Si(100) p(2×2) with buckled dimers and no adsorbates, reaction SiH2(NHtBu)2 → SiH2(NHtBu)* + NHtBu* (dissociative adsorption), 1.18 nm² cell by r2SCAN+rVV10 (remark: crowded by its periodic images) → Si–Si separation in the transition state (bond formed in the reaction) 2.55 Å, TS bond length of the new N-Si bond 1.86 Å, TS bond length of the scissile Si-N bond 2.12 Å